Calculated properties

According to hybrid DFT (HSE06), N_B in h-boron nitride (No. 194) (total magnetization (μB): 0 for q = 0, 1 for q = -1) (remark: the same atoms are lower as another defect) has a (0/−1) thermodynamic transition level above the valence band edge of 5.22 eV and a (0/−1) thermodynamic transition level below the conduction band edge of 0.33 eV. According to DD-r2SCAN, the Sn_Ga–V_Ga pair in monoclinic InGaZnO₄ (IGZO) (No. 10) (cation-ordered cell, M = 2 μB at charge 0, M = 1 μB at charge -1) (remark: one charge is never the lowest (negative U); the spin is unsure) has a (0/−1) thermodynamic transition level above the valence band edge of 1.74 eV and a (0/−1) thermodynamic transition level below the conduction band edge of 2.34 eV. According to DD-r2SCAN, Pt_Ga in cubic gallium phosphide (total magnetization (μB): 2 for q = +1, 3 for q = 0) (remark: the spin is unsure) has a (+1/0) thermodynamic transition level above the valence band edge of 0.33 eV and a (+1/0) thermodynamic transition level below the conduction band edge of 2.02 eV. According to DFT (r2SCAN), V_La in rhombohedral lanthanum aluminate (total magnetization (μB): 1 for q = -2, 0 for q = -3) (remark: depends on the cell's size; this method missed its lab check) has a (−2/−3) thermodynamic transition level above the valence band edge of 0.28 eV and a (−2/−3) thermodynamic transition level below the conduction band edge of 4.11 eV.